DFT results

Calculations on the reaction C2* → 2 C* on Si-terminated C54-TiSi2(111) with rev-vdW-DF2 (remark: this method missed its lab check) yield a barrier height from the adsorbed reactant to the transition state of 1.01 eV. Calculations on the etch step (*Si)2(*SiCl)SiCl + HF(g) → (*Si)2SiClF + *SiHCl (HF breaking the Si-Si dimer bond) on Cl-Si(100) surface (2×1, 1 Cl on each dimer atom) (1.18 nm² cell) with transition-state theory on HSE06-D3(BJ)//r2SCAN+rVV10 with a ωB97M-V cluster correction (remark: r2SCAN+rVV10 missed its lab check on barriers) yield a log10 of the forward rate per vacant site (s⁻¹) from the gas at a reactant partial pressure of 1 Torr and 25 °C of -24.0, a log10 of the forward rate per vacant site (s⁻¹) from the gas at a reactant partial pressure of 1 Torr and 250 °C of -12.4, a log10 of the forward rate per vacant site (s⁻¹) from the gas at a reactant partial pressure of 1 Torr and 600 °C of -6.0 and a log10 of the rate constant in s⁻¹ for passage from the adsorbed state through the TS at 25 °C of -17.1. Calculations on the reaction Ge-O + H2O → Ge-OH + H-O of one molecule with one Ge-O bond in GeO2 with an amorphous structure (at one 1.75 Å bond picked as typical, with the attacked Ge bonded to 4 O, and the leaving O to 2 Ge at an angle of 122° to the bond) with r2SCAN on r2SCAN+rVV10 geometries (remark: barely checked against measurements; a learned potential made the glass; probably about 0.2 eV too low, to judge by coupled cluster on molecules; the attacked bond doesn't fully break) yield a saddle-point energy (isolated molecule + pristine glass taken as zero) of 0.98 eV. With HSE, we obtain for the Sn-vacancy pair (SnZn–VZn) in wurtzite zinc oxide (charge +1, spin 1/2, about C1 symmetry, nucleus: O with 4 Zn at 1.96 to 1.99 Å, 3.0 Å from the atom with the most spin) an isotropic ¹⁷O hyperfine constant A_iso of -4.67 MHz, an anisotropic ¹⁷O hyperfine coupling constant b (A∥ = a + 2b) of -6.21 MHz, a ¹⁷O quadrupolar coupling constant C_Q of -0.51 MHz, a quadrupole asymmetry parameter of 0.67, an atomic spin population (Voronoi partitioning) of 0.033 electrons and an integrated s spin density inside the atomic PAW sphere of 0.001 electrons. Calculations on BaZrO3 perovskite (stress-free, space group I4/mcm, pseudocubic axes a ≤ b ≤ c) with DFT-LDA (remark: the same calculation in PBEsol on the r2SCAN+rVV10 structure missed its lab check) yield an electronic dielectric constant along a of 4.91, a relative permittivity at optical frequencies for E ∥ b of 4.91 and a high-frequency relative permittivity parallel to the c axis of 4.97. Calculations on the surface reaction CHC_ads → C2_ads + H_ads on Ru(0001) with 11.8 × 10¹⁴ cm⁻² of preadsorbed F (1.02 nm² cell) with harmonic transition-state theory on RPBE//rev-vdW-DF2 (remark: the layer rearranges into a higher form than its reference, and a lower one may exist) yield a log₁₀ of the forward rate constant k_f (s⁻¹) at 200 °C of -8.0, a log₁₀ of the forward rate constant k_f (s⁻¹) at 300 °C of -4.3, a log₁₀ of the forward rate constant k_f (s⁻¹) at 400 °C of -1.7 and a log10 of the site-normalized backward rate constant in s⁻¹ at unit coverages, 300 °C of 11.0. Calculations on the gas-phase dissociative electron attachment e⁻ + Zr(CH2Ph)Cl3 → ZrCl3⁻ + CH2Ph with r2SCAN-D4//ωB97X-D3(BJ) (remark: not checked against measurements; a ground state's spin is unsure) yield a thermochemical reaction threshold ΔE(0 K) of 1.25 eV. With HSE06+rVV10 on r2SCAN+rVV10 geometries, we obtain for Ag adatom on freestanding pristine 1H-WSe2 monolayer, biaxially stretched by 6% (remark: the same calculation in r2SCAN+rVV10 missed its lab check; may not be converged) an E_b at the lowest-energy site, relative to the free atom (positive = bound) of 0.88 eV and a transition-state energy for penetration relative to the free atom of 0.93 eV.